At the HSE06 + SOC level, electron carriers in PbC10N2H8Br2 (C2/m, No. 12) shows a thermoelectric power at 600 K and a carrier density of 1e+18 cm⁻³ of -681 μV/K, a thermoelectric power at 600 K and a carrier density of 1e+19 cm⁻³ of -483 μV/K, a thermoelectric power at 600 K and a carrier density of 1e+20 cm⁻³ of -285 μV/K and a thermoelectric power at 600 K and a carrier density of 1e+21 cm⁻³ of -89 μV/K.